First-principles data

r2SCAN+rVV10 gives SiH3(NMe2) adsorbed on Ge(100)-(2×1), with one OH and one H on each dimer, and every OH on the same side of the row (non-dissociative adsorption, θ = 0.78 nm⁻²) (remark: at best metastable, as a reacted form is lower in r2SCAN+rVV10) a net Bader charge on the adsorbate of 0.06 e and a vacuum level shift on adsorption of -0.38 eV.
rev-vdW-DF2 gives IrH(PF3) on the (111) surface of iridium (remark: some starts fell apart, so it may be short-lived) a net Bader charge on the adsorbate of 0.02 e, a work function change on adsorption (one adsorbate per 1.03 nm²) of -0.04 eV and a highest harmonic wavenumber of the adsorbate of 2097 cm-1.
rev-vdW-DF2 gives RuF adsorbed on Ru(0001) with an O precoverage of 11.8 nm⁻² (supercell area of 1.02 nm²) a net Bader charge on the adsorbate of 0.49 e, a work function change on adsorption of 0.01 eV and a highest harmonic wavenumber of the adsorbate of 646 cm-1.
rev-vdW-DF2 predicts that SiClOC(CH3)(CHC(CH3)(O)) adsorbed on Ru/Si-terminated CsCl-type RuSi(110) has a net Bader charge on the adsorbate of -0.70 e, a work function change on adsorption (one adsorbate per 0.97 nm²) of -0.41 eV and a highest harmonic wavenumber of the adsorbate of 3048 cm-1.
rev-vdW-DF2 predicts that CH3CH2CH2CH adsorbed on NiAl(110) exposing both Al and Ni atoms has a net Bader charge on the adsorbate of -0.89 e, a work function change on adsorption (one adsorbate per 0.94 nm²) of -0.43 eV and a highest harmonic wavenumber of the adsorbate of 3006 cm-1.
r2SCAN+rVV10 predicts that pyridine adsorbed on bare α-Al2O3(0001) (coverage 0.73 per nm², intact) has a net Bader charge on the adsorbate of 0.03 e and a vacuum level shift on adsorption of -1.20 eV.
r2SCAN+rVV10 gives SiH4 adsorbed on Si(100)-(2×1), with one OH and one H on each dimer, and every OH on the same side of the row (coverage 0.85 per nm², intact) a net Bader charge on the adsorbate of 0.01 e and a vacuum level shift on adsorption of 0.05 eV.
r2SCAN+rVV10 gives HNMe2 adsorbed on bare Pt(111) (coverage 0.94 per nm², intact) a net Bader charge on the adsorbate of 0.28 e and a work function change on adsorption of -1.30 eV.
r2SCAN+rVV10 gives tricarbonyl(2,3-dimethylbutadiene)ruthenium adsorbed on amorphous HfO2 with 6.7 OH per nm² (non-dissociative adsorption, θ = 0.84 nm⁻²) (remark: one small patch, and a learned potential made the glass) a net Bader charge on the adsorbate of -0.02 e and a vacuum level shift on adsorption of 0.11 eV.
rev-vdW-DF2 predicts that Mo((CH3)3CNH)((CH3)3CN)(NH2) adsorbed on Mo/N-terminated β-Mo2N(001) (remark: the program warned about an electronic state) has a net Bader charge on the adsorbate of -0.75 e, a work function change on adsorption (one adsorbate per 1.62 nm²) of -0.85 eV and a highest harmonic wavenumber of the adsorbate of 3420 cm-1.
rev-vdW-DF2 gives BCl on the (110) surface of molybdenum a net Bader charge on the adsorbate of -0.61 e, a work function change on adsorption (one adsorbate per 1.12 nm²) of 0.26 eV and a highest harmonic wavenumber of the adsorbate of 821 cm-1.
r2SCAN+rVV10 predicts that CF2 adsorbed on bare rutile SnO2(110) (coverage 0.78 per nm², intact) (remark: electrons probably enter the slab's conduction band, so it's sensitive to the cell and method; a lower structure may have been missed; a bond of the surface opens) has a net Bader charge on the adsorbate of 1.06 e and a vacuum level shift on adsorption of -0.30 eV.